Simulation summary

formula & symmetry & functional & result \\
\hline
Ra2CaPuO6 & C2/m & r²SCAN & Pu-site μ_spin magnitude (incl. SOC) 0.20 μB \\
Ce1 P2 Pu1 Rh2 & P-3m1 & r²SCAN & Ce-site μ_spin magnitude (incl. SOC) 0.36 μB; Pu-site μ_spin magnitude (incl. SOC) 4.35 μB \\
Hf1 Nb1 Ti6 & Amm2 & r²SCAN & Nb-site μ_spin magnitude (incl. SOC) 0.18 μB \\
La2 Mn1 O6 Sn1 & R-3 & r2SCAN+U & Mn-site μ_spin magnitude (incl. SOC) 4.21 μB \\
Cr2 Mn1 Na3 Te6 & C2/m & r2SCAN+rVV10 & Mn-site μ_spin magnitude (incl. SOC) 4.22 μB; Cr-site μ_spin magnitude (incl. SOC) 3.22 μB; net spin magnetisation including spin-orbit coupling 10.19 μB per formula unit \\
Am1 Ca1 O8 V2 & I-4m2 & r²SCAN & Am-site μ_spin magnitude (incl. SOC) 4.47 μB; net spin magnetisation including spin-orbit coupling 4.83 μB per formula unit \\
Fe2 Nb1 Pt1 & P4/mmm & r²SCAN & Nb-site μ_spin magnitude (incl. SOC) 0.84 μB; Fe-site μ_spin magnitude (incl. SOC) 2.22 μB; net spin magnetisation including spin-orbit coupling 2.94 μB per formula unit \\
K4NaNp3O8 & R-3m & r2SCAN+U & Np-site μ_spin magnitude (incl. SOC) 2.75 μB; net spin magnetisation including spin-orbit coupling 9.59 μB per formula unit \\
AgSnH2F8 & P-1 & r2SCAN+rVV10 & Ag-site μ_spin magnitude (incl. SOC) 0.58 μB \\
O4 Pd1 Pu1 & P2_1/c & r²SCAN & Pd-site μ_spin magnitude (incl. SOC) 0.43 μB; Pu-site μ_spin magnitude (incl. SOC) 2.63 μB \\
Mn1 Nb1 Sb1 & F-43m & r²SCAN & Nb-site μ_spin magnitude (incl. SOC) 0.84 μB; Mn-site μ_spin magnitude (incl. SOC) 2.16 μB; net spin magnetisation including spin-orbit coupling 1.00 μB per formula unit \\
Am2 Ba1 S8 Si2 & Cc & r²SCAN & Am-site μ_spin magnitude (incl. SOC) 5.67 μB; net spin magnetisation including spin-orbit coupling 11.68 μB per formula unit \\
La1 Li1 Np1 O5 & C2/c & r2SCAN+U & Np-site μ_spin magnitude (incl. SOC) 0.92 μB \\
Fr2 Ni1 S4 V1 & Fddd & r2SCAN+rVV10 & Ni-site μ_spin magnitude (incl. SOC) 0.77 μB \\
F6 Pu1 Zr1 & R-3m & r2SCAN+U & Pu-site μ_spin magnitude (incl. SOC) 4.94 μB; net spin magnetisation including spin-orbit coupling 5.86 μB per formula unit \\
CoHf2N2 & I4/mmm & r²SCAN & Co-site μ_spin magnitude (incl. SOC) 1.02 μB; net spin magnetisation including spin-orbit coupling 0.80 μB per formula unit \\